Calculated properties

r2SCAN run on Na3BaLaO4 in P2_1/m finished: ΔHf = -2.3 eV/atom
r2SCAN+rVV10 run on BiRhF8(001) surface in P-1 finished: surface energy = 0.1 J m⁻²
r2SCAN+rVV10 run on Nb2Mo2O11 in Imm2 finished: average volume per atom = 13 A^3/atom
PBE run on −1%-strained H2N–Si–CH2–Si(NH)(O)–H dimer structure finished: destabilisation due to strain and steric congestion = 1.70 eV per dimer, ionization potential = 3.53 eV
r2SCAN run on CsLiWO4 in P2_1/c finished: calculated density = 4.81 g/cm^3, E_compound − E_competing phases = 12 meV atom⁻¹, cohesive energy per atom = 5.50 eV/atom
r2SCAN run on YAlGe(110) surface in Cmcm finished: surface energy = 1.2 J m⁻²
r2SCAN run on Lu3InC(100) surface in Pm-3m (remark: on the Lu2C side of (100), nearest to Lu) finished: Ea(H2(g) dissociative adsorption, r2SCAN) = 0.02 eV, r2SCAN activation energy for dissociation of adsorbed H2 = 0.18 eV, r2SCAN saddle-point energy for H2 dissociation = 0.02 eV, r2SCAN final-state (FS) energy of H2 split into neighbouring adsorbates = -1.73 eV
PBE run on KTh2Te6 in Amm2 finished: ΔHf = -1.1 eV/atom
PBE run on ErCu2Si2 in I4/mmm, H_{i} (remark: 4f moments left out) finished: E_bind (single H interstitial) = -0.85 eV, ΔV on adding one H atom = 2.9 Å^3, ΔM_tot of the cell on adding one H atom = 0.00 μB
r2SCAN+rVV10 run on Na2DyCl5 in P2_1/c finished: calculated density = 2.99 g/cm^3
r2SCAN run on Ba2Pd2In in Fdd2 finished: ΔHf = -0.6 eV/atom
r2SCAN run on Dy6Cu16Al7 in Fm-3m (remark: 4f moments left out) finished: magnetic moment = 0.0 μB per atom
RPBE run on Pt/Ir(111) with an interlayer of Pd and −1.8% strain on the slab finished: center of the d band = -2.23 eV, lowest ΔE for place exchange with the second layer = 0.06 eV, signed deviation of OH from the scaling relation = 0.23 eV
r2SCAN run on La2RuPd in Amm2 finished: calculated density = 8.25 g/cm^3, E_compound − E_competing phases = 28 meV atom⁻¹, cohesive energy per atom = 5.08 eV/atom, D(EF) = 0.43 per eV per atom
VASP (PBEsol) run on CdTe grown at 400 °C and anion share 0.3 with P and Cl doping concentrations of 10^16.9 and 10^17 cm⁻³ finished: log10 of the hole concentration in cm⁻³ = 15.29, acceptor ionisation energy = 0.0498 eV, log10 of the compensating charge density in cm⁻³ = 17, dopant chemical potential relative to saturation = -0.00860 eV
r2SCAN run on ErFe2B2 in I4/mmm (remark: 4f moments left out) finished: magnetic moment = 0.7 μB per atom
VASP (PBEsol) run on Ge:Ga,Sb grown at 900 °C with [Ga] = 10^20.5 cm⁻³ and [Sb] = 10^20.1 cm⁻³ finished: acceptor ionisation energy = 0.00790 eV, base-10 logarithm of the equilibrium solubility in cm⁻³ = 21.01
Our DFT code (LDA) run on Si-face 3C-SiC(111) with mixed F/H/NH2 termination (1/3 ML each) under −3% strain (remark: counted from the hydrogen-terminated face) finished: surface stress change Δτ = -0.165 N/m
r2SCAN run on DyMgCo3Ni in R3m finished: ΔHf = -0.2 eV/atom
r2SCAN+rVV10 run on defect chalcopyrite ZnGa2Se4(100) surface in I-4 finished: ionization energy (IE) calculated with a semilocal XC functional = 6.60 eV, E_vac − E_CBM (semilocal DFT) = 4.45 eV
r2SCAN+rVV10 run on LiPt in Pm-3m finished: calculated density = 13.62 g/cm^3, E_compound − E_competing phases = 125 meV atom⁻¹, cohesive energy per atom = 4.34 eV/atom, D(EF) = 0.32 per eV per atom
r2SCAN run on LaRuGa in Pnma finished: magnetic moment = 0.0 μB per atom
Our DFT code (r2SCAN) run on 10^20.7 cm⁻³ Nb-doped WSe2 from growth at 1100 °C and anion share 0.65 finished: log10 of the hole concentration in cm⁻³ = 20.70, acceptor ionisation energy = 0.0823 eV, base-10 logarithm of the equilibrium solubility in cm⁻³ = 21.08, dopant chemical potential relative to saturation = -0.265 eV
r2SCAN+rVV10 run on NiThTe in P-3m1 finished: calculated density = 8.41 g/cm^3, E_compound − E_competing phases = 227 meV atom⁻¹, cohesive energy per atom = 5.35 eV/atom, D(EF) = 0.70 per eV per atom
r2SCAN run on Mn3GeC in Pm-3m finished: magnetic moment = 0.0 μB per atom
r2SCAN+rVV10 run on LiBiCdCl6 in R3 finished: computed minimum direct energy gap = 4.08 eV
Our DFT code (PBEsol) run on MgO: MgO with 1 C and 2 H added, and 1 Mg removed, in charge state +2, structure cdff50 finished: ΔE vs. initial structure = -6.48 eV
Our DFT code (r2SCAN) run on SnS, doped with 10^18.85 cm⁻³ Na, grown at 300 °C with anion share 1 (remark: in holes, at the solubility limit) finished: base-10 logarithm of the doping limit per cm³ = 20.09
r2SCAN run on Na10Ba2O7 in P-3m1 finished: magnetic moment = 0.0 μB per atom
PBEsol run on −1%-strained In4As3P finished: energy relative to the constituent binaries = 4.3 meV atom⁻¹
r2SCAN run on α-PbO2-type SnO2 in Pbcn finished: magnetic moment = 0.0 μB per atom
ΔSCF r2SCAN with Berry-phase dipoles run on negatively charged NV center in diamond at a strain of (−0.3%, −0.3%, +1%) finished: Stark dipole Δμz = 2.16 D